First-principles data

GGA-PBEsol run on CsCl-type CaTl in Pm-3m finished: density of states within about 0.2 eV of the Fermi level = 0.485 states/eV per atom, mean Fermi velocity = 9.107 10⁵ m/s
DFT-LDA run on Heusler SnMnNi2 in No. 225 finished: density of states within about 0.2 eV of the Fermi level = 0.673 states/eV per atom, mean Fermi velocity = 4.159 10⁵ m/s, spin polarisation near the Fermi level = -28.96 %, shear modulus (Hill average) = 37.63 GPa, Young's modulus (Hill average) = 105.7 GPa, elastic constant C11 = 202.4 GPa
GGA-PBE run on Sr2LaTaAs4 in C2/m, +1% uniaxial strain along [010], other dimensions held finished: density of states within about 0.2 eV of the Fermi level = 0.207 states/eV per atom, energy relative to the unstrained cell = 0.820 meV/atom, uniaxial stress, positive in tension = 1.038 GPa
GGA-PBE run on AlB2 in P6/mmm finished: density of states within about 0.2 eV of the Fermi level = 0.125 states/eV per atom
r²SCAN run on Ni3AgIn2 in I4mm finished: density of states within about 0.2 eV of the Fermi level = 0.606 states/eV per atom
r²SCAN run on tetragonal ordered EuS0.5Te0.5 in No. 123 (remark: doubtful) finished: density of states within about 0.2 eV of the Fermi level = 0.361 states/eV per atom, spin polarisation near the Fermi level = 93.45 %
GGA-PBEsol run on tetragonal PbRuSr2O6 in No. 123, at the lattice parameters of Ba2RuPbO6 (remark: doubtful) finished: density of states within about 0.2 eV of the Fermi level = 0.188 states/eV per atom, spin polarisation near the Fermi level = -36.22 %
PBE+D3(BJ) run on hexagonal MoTiS2Te2 in No. 187 finished: density of states within about 0.2 eV of the Fermi level = 0.659 states/eV per atom, spin polarisation near the Fermi level = 30.92 %, largest spin moment on one atom = 0.202 μB